Crystal	Symmetry	System	Theory	Remark	Volume [Å³ per atom]
KCd2InSe4	I-42m	+2% biaxial strain in the (001) plane	MS0	doubtful: it relaxed to a cell whose proportions differ from the given one's by over 8%	31.5
Mg₂Cd₄SeTe₅	P3m1, no. 156	-	DFT (r2SCAN)	-	33.6
TiZrC	P3m1, no. 156	-	DFT (LDA)	-	14.5
Mg₃ZnTe₄	P4̄3m, no. 215	+1.5% biaxial strain parallel to (111)	DFT (r2SCAN)	-	33.1
Hg4SSe3	Cm	-	MACE-MPA-0 (machine-learned potential)	-	30.1
BeCd2HgTe4	I-42m	-	DFT (PBEsol)	-	30.6
NiAg₃	P4/mmm, no. 123	-	EAM (force field)	-	15.9
NbVW₂	Fm3̄m, no. 225	-	PET-OMAD-S (machine-learned potential)	-	15.4
GaAl2B2Sb5	R3m	-1.5% uniaxial strain along [0001]	AM05	-	24.3
In₂SnS	I4̄2d, no. 122	[110] axis strained uniaxially by +1.5%	hybrid DFT (HSE06)	-	31.1
Ag₂Au₂SnPbO₄	C2, no. 5	-	PBEsol+D3(BJ)+U	-	15.8
Y₃LuZn₂In₂	I4mm, no. 107	-	hybrid DFT (HSE06)	-	24.4
MoPt4	I4/m	-0.5% biaxial strain in the (001) plane	MEAM (force field)	-	14.9
RuAl₂	I4/mmm, no. 139	-	DFT (LDA)	-	13.4
Ta₂NbVN₄	Pmm2, no. 25	-	hybrid DFT (HSE06)	-	10.1
MgZn₃Ge₄As₈	P1, no. 1	-	DFT (r2SCAN)	-	23.1